Computed values

RbKC₂O₂ in Cmcm (+3% strain applied along the [010] axis) was studied in r2SCAN (remark: doubtful), where its hole effective mass (harmonic mean over directions) equals 2.729 m_0. MAX-phase V₂GaC (-2.4% equibiaxial strain in (101̄0)) was studied in MACE-MPA-0 (machine-learned potential), where its V/N equals 11.6 Å3/atom.